Calculated properties

Calculations on the reaction Mo(N(CH3)2)4(g) + 0.3429 CH3CH2I(g) + 4/5 H2(g) → Mo(s) + 24/7 HN(CH3)2(g) + 0.3429 CH2CHI(g) + 2/7 C2H6(g) + 4/7 HCN(g) with ωB97M-V with measured sublimation enthalpies (remark: this method missed its lab check) yield a reaction enthalpy at 298 K of -1.21 eV. Calculations on the gas-phase dissociation CF3CH2OCF2CHF2⁻ (in loosely held pieces) → CF3CH2OCF2⁻ + CHF2 (parent molecule: 1,1,2,2-tetrafluoroethyl 2,2,2-trifluoroethyl ether) with ωB97M-V//ωB97X-D3(BJ) (remark: not checked against measurements) yield a dissociation energy at 0 K of 3.04 eV. Calculations on the reaction SiI4* → SiI3* + I* on Si-terminated ZrSi2(021) (axes c < a < b) with harmonic transition-state theory on optB88-vdW//rev-vdW-DF2 (remark: the same calculation in rev-vdW-DF2 missed its lab check on barriers; the barrier may be far too high, as the path may not begin at the reactant's lowest pose; it probably has a faster way to split; no saddle, as the path falls straight to the products) yield a log10 of the forward rate constant in s⁻¹ (200 °C) of 7.1, a log10 of the forward rate constant in s⁻¹ (300 °C) of 8.1, a log10 of the forward rate constant in s⁻¹ (400 °C) of 8.8, a log10 of the backward rate constant in s⁻¹ (300 °C, per site at unit coverages) of -2.1 and a log10 of the reaction probability per collision from the gas (300 °C) of 0.0. Calculations on an O atom (bonded to H and C, and to Si of the surface) of intact adsorbed iPrOH on p(2×2) asymmetric-dimer reconstruction of clean Si(100) (surface concentration Γ = 0.85 nm⁻²) with r2SCAN+rVV10 yield a bond length O-H of 0.97 Å, a bond length O-C of 1.50 Å, a bond length O-Si (to the surface) of 1.86 Å and a height above the adsorbate-free surface's top heavy atom of 1.3 Å. Calculations on a surface Si atom (bonded to Si and 3 Ge; 1.6 Å below the surface's top heavy atom) of clean p(2×2)-reconstructed Si₀.₅Ge₀.₅(100) surface with asymmetric dimers with r2SCAN+rVV10 (remark: one random arrangement of the alloy) yield a bond length Si-Si of 2.32 Å, a shortest bond length Si-Ge of 2.42 Å and a longest bond length Si-Ge of 2.46 Å. With scalar-relativistic r2SCAN, we obtain for a neutral Co atom interacting with a neutral I atom in vacuum (lowest-energy electronic solution found) an energy of the next electron configuration found above the lowest (0.35 Å apart) of 0.94 eV, an energy of the next electron configuration found above the lowest (0.4 Å apart) of 0.75 eV, an energy of the next electron configuration found above the lowest (1.2 Å apart) of 0.11 eV, an energy of the next electron configuration found above the lowest (1.3 Å apart) of 0.74 eV, an energy of the next electron configuration found above the lowest (1.4 Å apart) of 0.45 eV and an energy of the next electron configuration found above the lowest (1.5 Å apart) of 0.14 eV. Calculations on a Cl atom (bonded to Si, and to Co of the surface) of intact adsorbed SiMe3Cl on clean Co(0001) (surface concentration Γ = 1.19 nm⁻²) with r2SCAN on r2SCAN+rVV10 geometries (remark: at best metastable, as a reacted form is lower) yield a Bader charge of Cl (ground state) of -0.76 e, a Bader charge of Cl (with the core hole, counting its charge) of -0.12 e and an adsorbate's gain of Bader electrons with the core hole (which overstates the charge transfer) of 0.32. Calculations on the reaction O-H* + Ru(chd)(CO)3 → O-Ru(CO)3(chd·H)* (Ru(chd)(CO)3 = tricarbonyl(1,3-cyclohexadiene)ruthenium) at a full inhibitor layer of acetic acid (bound by AcOH + OH* → C2H3O2* + H2O; 3.4 per nm²), less one molecule per cell, on OH-terminated amorphous SiO₂ (4.1 OH nm⁻²) (1.45 nm² surface unit cell) with HSE06-D3(BJ)//r2SCAN+rVV10 (remark: not checked against measurements; one patch of a glass that a learned potential made; the slab has a lower form) yield a reaction energy (from the separated reactants to the adsorbed products) of 0.06 eV. Calculations on an O atom (neighbours Ga at 1.84 Å (which has 4 O), In at 2.08 Å (6 O), In at 2.23 Å (7 O), In at 2.37 Å (6 O)) in amorphous In-Ga mixed oxide with a molar In-to-Ga ratio of 1:1 (undefected host, quenched structure no. 4, broadening width 1 eV, energies corrected to reproduce the experimental peak in ZnO) with LAK with a full core hole on r2SCAN geometries (remark: not checked against measurements; a learned potential made the glass) yield a peak cross-section of the O K-edge absorption (1st of 2 peaks) of 0.84 Mb and a peak cross-section of the O K-edge absorption (2nd of 2 peaks) of 0.96 Mb. Calculations on the decomposition of surface-bound CH₂ to surface-bound CH and hydrogen adatom on W(110) with harmonic transition-state theory on r2SCAN+rVV10//rev-vdW-DF2 (remark: the same calculation in rev-vdW-DF2 missed its lab check on barriers) yield a log10 of the forward rate constant in s⁻¹ (200 °C) of 12.8, a log10 of the forward rate constant in s⁻¹ (300 °C) of 12.9, a log10 of the forward rate constant in s⁻¹ (400 °C) of 12.9 and a log10 of the backward rate constant in s⁻¹ (300 °C, per site at unit coverages) of 3.0. With DFT (PBEsol), we obtain for substitutional cobalt on the silicon site in 4H-silicon carbide (4H polytype, hexagonal silicon site, q = -2, 3 unpaired spins) (remark: from a small supercell, whose images affect the defect strongly) a distance from Co to C (the 3 nearest C) of 1.97 Å, a stretching force constant between Co and C (the 3 nearest C) of 7.4 eV/Å², a distance from Co to C (the 4th nearest C) of 1.98 Å and a stretching force constant between Co and C (the 4th nearest C) of 7.3 eV/Å². Calculations on Bi-doped antipolar orthorhombic Pbca ZrO₂ with 6.25% Bi on the cation sites and 1.56% charge-compensating O vacancies on the O sites (fully relaxed Zr₃₀Bi₂O₆₃ supercell, one special quasi-random structure) with DFT-LDA (remark: not checked against measurements) yield a theoretical band gap (counting any defect levels) of 2.4 eV.